First-principles data

D019 Mg3Al / r2SCAN meta-GGA / n(Al 3p) per atom summed over filled states: 3.5 / normalized first moment of the occupied Al 3p projected density of states about EF: -2.61 eV
LaYPd [P21/c] / r2SCAN meta-GGA / real part of the dielectric constant at a wavelength of 633 nm: -8.2 / imaginary dielectric function ε2(633 nm): 16
CaLaGa2 [Fm-3m] / r2SCAN meta-GGA / V/N: 26 A^3/atom
Sc2TaFe [P4mm] / r2SCAN meta-GGA / real part of the dielectric constant at a wavelength of 633 nm: -0.79 / imaginary dielectric function ε2(633 nm): 16
CaAu4Zn6 [P-6m2] / r2SCAN meta-GGA / V/N: 18 A^3/atom
β-Ca2SiO4 [P21/c] / r2SCAN meta-GGA / elastic constant C44: 53.1 GPa / elastic constant C55: 38.7 GPa / elastic constant C66: 61.0 GPa / elastic constant C15: 5.3 GPa / elastic constant C25: -2.2 GPa / elastic constant C35: 10.3 GPa
YScPtAu [F-43m] / r2SCAN meta-GGA / n(Au 5d) per atom summed over filled states: 9.6 / normalized first moment of the occupied Au 5d projected density of states about EF: -5.30 eV
BaSrZnAs2 [Cmc21] / r2SCAN+rVV10 / K/G: 1.69 / longitudinal sound velocity: 3.96 km s⁻¹ / transverse speed of sound: 2.28 km s⁻¹ / mean acoustic wave velocity: 2.53 km s⁻¹ / θD: 247 K / κL,min: 0.51 W/m·K